DFT results

[r²SCAN+rVV10] I6 Li1 Na2 Np1 (R3): effective DOS N_v (T = 300 K) = 1.2e+20 per cm³, E(VB) − E(VB−1) in the spin channel of the valence-band maximum = 0.10 eV, energy separation between the spin-up and spin-down valence-band maxima = 1.21 eV
[r2SCAN] As2 Ge2 Ta1 Ti1 (P4mm): volume-normalized absorption cross section of a small nanosphere in water (400–700 nm) = 6.6 μm²/μm³, volume-normalized absorption cross section of a small nanosphere in water (700–1350 nm) = 4.3 μm²/μm³
[r2SCAN] ZrTiO4 (C2/m): 4d orbital population per Zr atom (occupied states) = 1.7, occupied Zr 4d band centre relative to the VBM = -3.18 eV, 3d orbital population per Ti atom (occupied states) = 1.9, occupied Ti 3d band centre relative to the VBM = -2.86 eV, 2p orbital population per O atom (occupied states) = 4.9, occupied O 2p band centre relative to the VBM = -2.16 eV
[r2SCAN] Cu2 Hf1 Si1 (Cmcm): unscreened free-carrier plasma energy ħω_p = 3.54 eV, minimum unscreened plasma energy over polarizations = 3.11 eV, lowest plasmon energy = 17.98 eV, fraction of incident sunlight absorbed by an opaque specimen = 47 %, visible transmittance T_vis at a film thickness of 10 nm = 22 %, hyperbolic window width = 0.00 eV
[r²SCAN+rVV10] Ag1 Cl4 Na1 (P2_1/c): hole band mass in a direction inclined at 13° to [001] = 1.7 m₀, m* of holes at 13° from the normal to (100) = 4.3 m₀, b-axis hole mass m_h,b = 6.1 m₀
[r²SCAN+U shifted to the HSE06 gap] As2 O8 Tl1 U1 (P-3m1): direct absorption onset at α = 1 μm⁻¹ = 3.91 eV, computed absorption onset energy minus bandgap = 0.28 eV, direct absorption onset at α = 10 μm⁻¹ = 4.36 eV, direct-transition absorption coefficient α(589 nm) = 0.00 per μm, theoretical maximum power conversion efficiency of a 0.5 μm thick solar cell from direct absorption = 0.1 %
[HSE06] Gd2PCl2 (P-3m1): computed E_gap = 0.00 eV
[r2SCAN] Al3 Cu3 Hf1 Zr2 (Amm2): 5d orbital population per Hf atom (occupied states) = 3.1, occupied Hf 5d band center relative to the Fermi level = -2.31 eV, 4d orbital population per Zr atom (occupied states) = 3.1, occupied Zr 4d band center relative to the Fermi level = -2.12 eV, 3d orbital population per Cu atom (occupied states) = 9.6, occupied Cu 3d band center relative to the Fermi level = -3.92 eV